Simulation summary

formula & symmetry & system & method & remark & result \\
\hline
HfSiO$_4$ & I4$_1$/amd, no. 141 & La$_\text{Hf}$–V$_\text{O}$ complex, charge +2, spin 1/2, about C1 symmetry, nucleus: O with 1 Si at 1.60 Å, 1 Hf at 2.13 Å and 1 La at 2.43 Å, 2.41 Å from the atom with the most spin & r2SCAN on HSE06 geometries & the defect's images may have set the spin's place & quadrupole coupling eQVzz/h of ¹⁷O 3.53 MHz; net spin on the atom (in its Voronoi cell) 0.107 electrons \\
F-terminated amorphous HfO$_2$ (6.7 F nm⁻²) & - & N atom (bonded to 2 C and Si, and to Hf of the surface; one of 2 alike) of intact adsorbed SiMe2(NMe2)2, coverage 0.84 per nm² & r2SCAN ΔSCF on r2SCAN+rVV10 geometries & not checked against measurements; one small patch, and a learned potential made the glass; the surface is metastable, as it has a lower form & core-level N 1s binding-energy shift (relative to N bonded to 2 C and Si in gaseous SiMe2(NMe2)2) 1.58 eV; initial-state part of the N 1s shift (relative to N bonded to 2 C and Si in gaseous SiMe2(NMe2)2) 2.84 eV; final-state (screening) part of the N 1s shift (relative to N bonded to 2 C and Si in gaseous SiMe2(NMe2)2) -1.26 eV \\
gaseous N2H4 & - & name: hydrazine & binary-encounter-Bethe (BEB) theory on G0W0 levels//ωB97X-D3(BJ) & not checked against measurements & total electron-impact ionization cross section at 12 eV 0.330 Å²; total electron-impact ionization cross section at 15 eV 0.906 Å²; total electron-impact ionization cross section at 20 eV 1.96 Å²; total electron-impact ionization cross section at 30 eV 3.68 Å²; total electron-impact ionization cross section at 50 eV 5.26 Å²; total electron-impact ionization cross section at 70 eV 5.67 Å² \\
bare (110) surface of rutile SnO$_2$ & - & etch step *SnBr + HBr(g) → *SnBr-Br + H (on 1 O) (HBr splitting its H-Br bond; once the site has reacted with 1 HBr), 1.29 nm² cell & rev-vdW-DF2//r2SCAN+rVV10 & not checked against measurements; a higher saddle may lie on the way; other bonds change too; sensitive to the slab's thickness; the product isn't quite the equation's; the saddle covers only a later part of the step; the saddle covers only part of the step & reverse barrier 0.33 eV \\
MgO & - & Au$_\text{Mg}$, charge +1, spin 1, about Oh symmetry, nucleus: O with 5 Mg at 2.09 to 2.14 Å and 1 Au at 2.17 Å, 2.17 Å from the atom with the most spin, mean of 6 alike & HSE06 & - & principal ¹⁷O hyperfine value (smallest in size) -18.4 MHz; principal ¹⁷O hyperfine value (middle in size) -18.4 MHz; principal ¹⁷O hyperfine value (largest in size) -63.8 MHz; core-polarization part of the isotropic ¹⁷O hyperfine coupling 12.1 MHz \\
4H-SiC & P63mc & B on C's site next to Mg on Si's site, 4H polytype, charge -1, on the C site with 4 Si at 1.89 Å and the Si site with 4 C at 1.89 to 1.90 Å, atom: Si with 3 C at 1.87 to 1.91 Å and 1 B at 1.92 Å, 1.9 Å from the defect & r2SCAN & - & Bader charge of Si (ground state) 2.61 e; change in the Bader charge of Si (from the perfect crystal) -0.13 e \\
Si0.5Ge0.5(100)-(2×1), with one Cl on each dimer atom & - & O atom (in Cl2MoO2; bonded to Mo, and to Si of the surface) of reacted MoO2Cl2 (turned into Cl3MoO2 (with Cl from the slab, on Si)), coverage 0.82 per nm² & r2SCAN ΔSCF on r2SCAN+rVV10 geometries & not checked against measurements; one random arrangement of the alloy; other products may be lower; less sure, as electrons probably drifted into a level that the hole pulls down & core-level O 1s binding-energy shift (relative to O bonded to Mo in gaseous MoO2Cl2) -1.65 eV; final-state (screening) part of the O 1s shift (relative to O bonded to Mo in gaseous MoO2Cl2) -1.88 eV \\
zinc-blende CdS & F-43m, no. 216 & Ag$_\text{i}$ & r2SCAN with HSE06 band edges & a lower state may be missing & highest stable charge 1 e; lowest stable charge 0.00 e \\
clean Ir(111) surface & - & N atom (in C8H20N2Si; bonded to 2 C and Si, and to Ir of the surface) of reacted SiH2(NEt2)2 (split into C8H20N2Si (on Ir) and 2 × H (on Ir)), coverage 0.63 per nm² & r2SCAN+rVV10 & other products may be lower & shortest bond length N-C 1.49 Å; longest bond length N-C 1.50 Å; bond length N-Si 1.82 Å; bond length N-Ir (to the surface) 2.27 Å; height above the adsorbate-free surface's top heavy atom 2.4 Å \\
HfO$_2$/SiO$_2$ bilayer on (001)-oriented Si$_{0.75}$Ge$_{0.25}$ epitaxially strained to the Si lattice & - & O atom (bonded to 2 Si at 1.63 to 1.64 Å with an angle of 143°; 4.3 Å from the defect's centre; 0.6 Å into the amorphous SiO2 from the Si0.75Ge0.25/SiO2 interface at the channel's upper face) at a Si vacancy with added H (charge 0; spin moment 1 μB; 2.7 Å into the Si0.75Ge0.25 from the Si0.75Ge0.25/SiO2 interface at the channel's upper face) in a stack & HSE06 & one small model of the interface; the alloy is an ordered stand-in & intrinsic-atomic-orbital (IAO) charge of O (ground state) -0.91 e \\
α-cristobalite SiO2(101) with 4.9 single silanols per nm² & - & reaction O-SnCl3* + NH3 → O-SnCl2(NH2)* + HCl (co-reactant's ligand exchange; following O-H* + SnCl4 → O-SnCl3* + HCl; the grafted Sn is bonded to one O of the surface), 1.63 nm² cell & r2SCAN+rVV10 & - & length of the new Sn-N bond in the product 2.01 Å; length of the new H-O bond in the product 0.98 Å \\
CuAu-ordered GaAlAs$_2$ & - & Fe$_\text{i}$, an ordered alloy & r2SCAN & - & Bader charge of the Fe atom (defect charge +2) 0.67 e; Bader charge of the Fe atom (defect charge +1) 0.40 e; Bader charge of the Fe atom (defect charge 0) 0.14 e \\
TiN(001)/monoclinic ZrO$_2$(010)/TiN(001) capacitor with excess oxygen (5.5 atoms/nm²) & - & added Al atom (bonded to 2 O at 1.71 to 1.84 Å and 2 N at 1.90 to 1.91 Å; 1.0 Å outside the electrode's outer plane) at Al on Ti's site (1.0 Å outside the electrode's outer plane) in a stack & r2SCAN & one small model of the interface; atoms move off their sites & Bader charge of Al (ground state) 2.53 e \\
MgZn$_7$Se$_8$ & F-43m, no. 216 & Ag$_\text{Zn}$, an ordered alloy, on the 4b site with 4 Se neighbours at a mean 2.47 Å & r2SCAN with HSE06 band edges + a polaron self-interaction correction & less sure for a partly filled d or f shell; may be too deep; the host's gap may be too narrow; this method missed its lab check & transition level above valence band (0/-1) 0.81 eV; transition level below conduction band (0/-1) 1.68 eV \\
corundum (Al$_2$O$_3$) & - & H$_\text{O}$, charge -2, 1 unpaired electron, H relaxed off the site, like an interstitial beside a vacancy, no free-carrier scattering, averaged over directions & PBEsol (partly with r2SCAN force constants) + T-matrix and Boltzmann transport & the same calculation in r2SCAN missed its lab check on dopants that give free carriers; the defect's scattering is probably a little low; leaves out scattering by the defect's spin or reorientation & lattice thermal conductivity at 300 K (1e17 defects/cm³) 36.4 W/(m K); lattice thermal conductivity at 300 K (1e18 defects/cm³) 36.1 W/(m K); lattice thermal conductivity at 300 K (1e19 defects/cm³) 33.6 W/(m K); lattice thermal conductivity at 300 K (1e20 defects/cm³) 22.9 W/(m K); lattice thermal conductivity at 300 K (1e21 defects/cm³) 9.08 W/(m K) \\
C on Ga's site with added H near the interface of Si3N4 on the polar faces of GaN & - & 3.7 Å into the GaN from interface 1, the Ga face, (0001), of GaN against Si3N4 & r2SCAN & one site in one model; the passivant doesn't stay bonded at the defect; the same calculation in HSE06 missed its lab check & transition level above valence band of GaN (+2/0) 1.44 eV \\
GaP (F-43m) with B on 3.12% of the Ga sites (7.7×10²⁰ cm⁻³) & - & periodic array of neutral dopants, at the undoped r2SCAN lattice, site symmetry -43m & r2SCAN & not checked against measurements & mean nearest-neighbor distance of B 2.081 Å; displacement of B from the lattice site 0.00 Å; mean nearest-neighbor distance of the replaced atom in the undoped host 2.361 Å \\
uncoated W$_2$N(001) in the tetragonal β-Mo$_2$N structure type & - & ordered monolayer of the thiol C18H38S (R-SH → RS* + ½ H2, R = octadecyl) & BEEF-vdW on rev-vdW-DF2 geometries & this kind of calculation missed its lab check & packing density with the lowest energy per molecule (out of 3.64 and 5.46) 3.64 molecules/nm² \\
Co & Fm-3m, no. 225 & complex of substitutional Mn_Co with off-centre F_Co, 108-site supercell, 4.25 Å apart, on lattice sites 3.51 Å apart, sharing no host neighbours, F beside 4 Co & RPBE on rescaled r2SCAN geometries & the same calculation in r2SCAN missed its lab check on indium's pairs in Cu and Ag; may include binding to the vacancy beside F & binding energy (positive if they attract) -0.026 eV \\
β-Ga$_2$O$_3$ & C2/m, no. 12 & vanadium at the Ga position, on the Ga site with 6 O neighbours at a mean 2.00 Å, net spin 1 μB at charge +1 and 2 μB at charge 0 & HSE06 & - & transition level above valence band (+1/0) 2.36 eV; transition level below conduction band (+1/0) 1.85 eV \\
the reaction Si3H8* + Cl* → SiH3SiH2SiH2* + HCl* on Ni/Si-terminated NiSi(010) (axes b < a < c) & - & - & harmonic transition-state theory on rev-vdW-DF2 & this method missed its lab check on barriers; an adsorbate has partly split & log10 of the backward rate constant in s⁻¹ (300 °C, per site at unit coverages) 6.7 \\
antipolar o-HfO$_2$ (001) film (Pbca, freestanding, 6 cation layers thick) & - & indexed on a 10.0 × 5.2 × 5.0 Å cell, bare, doped with 1 Al for Hf and 1 interstitial H per 52 Å² cell, dopants in the second cation layer & r2SCAN+rVV10 & this method missed its lab check; includes a lasting rearrangement of the host; includes a move of the H to the surface & segregation energy from the film's middle (negative if favorable) -1.788 eV per Al \\
alpha-MoO$_3$ & Pnma, no. 62 & Au$_\text{Mo}$ & r2SCAN+rVV10 with HSE06 band edges & such peaks were too low in GaN & emission peak if radiative (electron capture at charge +1) 1.44 eV \\
amorphous Ga-Zn oxide (Ga:Zn = 1:1) & - & Zn atom (with a share of the trapped electrons; neighbours O at 2.00, 2.09 and 2.17 Å; nearest metal Ga at 2.44 Å; 5.45 Å from the defect) at an O vacancy holding one H (charge -1; as H on metal; the missing O was bonded to 2 Ga and 1 Zn; nearest metals Zn at 1.7 Å, Ga at 1.9 Å, Zn at 2.5 Å, Zn at 3.0 Å and Ga at 3.1 Å) & LAK ΔSCF on r2SCAN geometries & not checked against measurements; a learned potential made the glass; metals trap two of the electrons; includes a lasting rearrangement of the glass; without the cell's charged background, about 0.2 eV higher per unit of positive charge & core-level Zn 2p binding-energy shift (relative to its element's mean in the defect-free film) 0.03 eV \\
gaseous Pd(MeCp)(allyl) & - & name: (allyl)(methylcyclopentadienyl)palladium & r2SCAN-D4//ωB97X-D3(BJ) & not checked against measurements & vertical ionization energy 6.85 eV; adiabatic ionization energy 6.53 eV; adiabatic electron affinity (the anion is rearranged) 0.52 eV; anion vertical detachment energy (the anion is rearranged) 0.97 eV \\
amorphous In-Ga oxide (In:Ga = 1:2) & - & O atom (of those within 4 Å) whose 1s level changes most at an O vacancy (charge +2) & r2SCAN ΔSCF & not checked against measurements; a learned potential made the glass; without the cell's charged background, about 0.2 eV higher per unit of positive charge; some sites include a lasting rearrangement of the glass & core-level O 1s binding-energy shift (relative to its element's mean in the defect-free film, mean over 37 sites) 0.38 eV; core-level O 1s binding-energy shift (relative to its element's mean in the defect-free film, lowest of 37 sites) -0.58 eV; core-level O 1s binding-energy shift (relative to its element's mean in the defect-free film, highest of 37 sites) 1.14 eV; core-level O 1s binding-energy shift (relative to its element's mean in the defect-free film, mean over the 8 sites where it's bonded to 3 Ga) 0.73 eV; core-level O 1s binding-energy shift (relative to its element's mean in the defect-free film, mean over the 5 sites where it's bonded to 2 In and 1 Ga) -0.02 eV; core-level O 1s binding-energy shift (relative to its element's mean in the defect-free film, mean over the 6 sites where it's bonded to 2 In and 2 Ga) 0.45 eV \\
clean W(110) surface & - & Zn atom (bonded to 2 C, and to 4 W of the surface) of intact adsorbed ZnEt2, coverage 0.88 per nm² & PBEsol ΔSCF on r2SCAN+rVV10 geometries & not checked against measurements; at best metastable, as a reacted form is lower & core-level Zn 2p3/2 binding-energy shift (relative to Zn bonded to 2 C in gaseous ZnEt2, after adding the adsorbate-free surface's work function) -2.28 eV \\
isolated Co adatom on Cu(100) whose top layer contains Ir at a fraction of 1/4 & - & - & PBEsol & the same calculation in r2SCAN+rVV10 missed its lab check on metal adatoms; the adatom is partly embedded, or the surface buckles under it; the added element's arrangement is assumed & adsorption energy from the free atom (negative if bound) -4.593 eV \\
O-site N dopant in amorphous InGaZnO (In/Ga/Zn = 2/3/1) & - & Fermi level at the conduction band minimum, against ½N2 and ½O2 & HSE06 & a learned potential made the glass; not checked against measurements, and a related check on crystals missed & standard deviation over sites of the formation energy (charge +1) 0.53 eV \\
a-InGaZnO (In:Ga:Zn = 1:2:1) & - & O atom (bonded to 2 Ga and 1 Zn; 3.50 Å from the defect) at an O vacancy (charge 0; the missing O was bonded to 1 In, 1 Ga and 1 Zn; nearest metals Ga at 1.7 Å, Zn at 1.7 Å, In at 2.9 Å, Ga at 3.1 Å and Ga at 3.2 Å) & r2SCAN & such values missed their lab check; a learned potential made the glass; includes a lasting rearrangement of the glass & quadrupole coupling C_Q of ¹⁷O 4.61 MHz; field-gradient asymmetry η 0.66 \\
gas-phase oxygen atom transfer reaction Rh(CH$_2$CHCH$_2$)(CO)$_2$ + N$_2$O → RhO(CH$_2$CHCH$_2$)(CO)$_2$ + N$_2$ & - & - & PW6B95-D3(BJ)//ωB97X-D3(BJ) & the same calculation in ωB97M-V missed its lab check on transition metals' reaction enthalpies; a species has a lower, rearranged form & reaction enthalpy at 298 K 46.8 kJ/mol \\
reaction Si3H8* → SiH3SiH2* + SiH3* on Ru/Si-terminated CsCl-type RuSi(110) precovered with 3.1 PF3 per nm² & - & 0.97 nm² cell & harmonic transition-state theory on RPBE//rev-vdW-DF2 & an adsorbate has partly split; the saddle has no imaginary mode on a rigid slab; the barrier may be too low, as DFT didn't follow the whole path & log10 of the backward rate constant in s⁻¹ (300 °C, per site at unit coverages) -5.3 \\